{"compound": "SrGeP2O8", "space_group": "C2/m", "system": "+1% uniaxial strain along [010], other dimensions held", "method": "r2SCAN", "lowest optical phonon at the zone centre (negative if imaginary) [cm⁻¹]": 54.53, "mean electronic relative permittivity": 2.803, "long-wavelength refractive index (mean over directions)": 1.674}
{"compound": "BAl₃P₃Sb", "space_group": "Pmm2, #25", "method": "SG4", "lowest optical phonon at the zone centre (negative if imaginary) [cm⁻¹]": 43.86}
{"compound": "Li₂AgF₃", "space_group": "Immm, #71", "method": "PET-MAD-S 1.6 (machine-learned potential)", "lowest optical phonon at the zone centre (negative if imaginary) [cm⁻¹]": -196.5}
{"compound": "GaAl₂P₃", "space_group": "Imm2, #44", "system": "at 2 GPa", "method": "PBEsol", "lowest optical phonon at the zone centre (negative if imaginary) [cm⁻¹]": 109.8, "mean lattice thermal conductivity at 300 K [W/(m K)]": 39.94, "mean lattice thermal conductivity at 300 K with a single isotope of each element [W/(m K)]": 40.79}
{"compound": "Cd₄SSe₃", "space_group": "Pm, #6", "system": "+1.6% biaxial strain in the (001) plane, other dimensions held", "method": "HSE06", "lowest optical phonon at the zone centre (negative if imaginary) [cm⁻¹]": 40.42}
{"compound": "beryllium telluride", "space_group": "P3̄m1, #164", "method": "r²SCAN+D3(BJ)", "lowest optical phonon at the zone centre (negative if imaginary) [cm⁻¹]": 44.25, "mean lattice thermal conductivity at 300 K [W/(m K)]": 20.83, "lattice thermal conductivity across the c axis at 300 K [W/(m K)]": 30.10, "lattice thermal conductivity along the c axis at 300 K [W/(m K)]": 2.308, "mean lattice thermal conductivity at 300 K with a single isotope of each element [W/(m K)]": 22.63}
{"compound": "SnHgS₂", "space_group": "R3m, #160", "method": "PET-MAD-S 1.6 (machine-learned potential)", "lowest optical phonon at the zone centre (negative if imaginary) [cm⁻¹]": 19.69}
{"compound": "Ti₃SnO₈", "space_group": "P4̄3m, #215", "system": "on the lattice of Zr3SnO8", "method": "PET-OMat-S (machine-learned potential)", "lowest optical phonon at the zone centre (negative if imaginary) [cm⁻¹]": -213.3}
{"compound": "GaAl3BAs5", "space_group": "R3m", "system": "-1.5% biaxial strain in the (0001) plane", "method": "r2SCAN", "lowest optical phonon at the zone centre (negative if imaginary) [cm⁻¹]": 50.00}
{"compound": "Hf₂Sn₃S₄Se₆", "space_group": "P3m1, #156", "method": "r²SCAN+D3(BJ)", "lowest optical phonon at the zone centre (negative if imaginary) [cm⁻¹]": 11.99}
{"compound": "HgZn₃S₄", "space_group": "P3m1, #156", "method": "PBEsol", "lowest optical phonon at the zone centre (negative if imaginary) [cm⁻¹]": 30.78, "mean lattice thermal conductivity at 300 K [W/(m K)]": 3.922, "lattice thermal conductivity across the c axis at 300 K [W/(m K)]": 4.928}
{"compound": "magnesium metagermanate ilmenite", "system": "-3% uniaxial strain along [0001], other dimensions held", "method": "PBEsol", "lowest optical phonon at the zone centre (negative if imaginary) [cm⁻¹]": 205.3, "mean electronic relative permittivity": 3.663, "long-wavelength refractive index (mean over directions)": 1.914, "birefringence (extraordinary less ordinary index)": -0.102, "measured": "unstrained MgGeO3 (phase not stated): refractive index 1.755 (at 589 nm, middle principal value)"}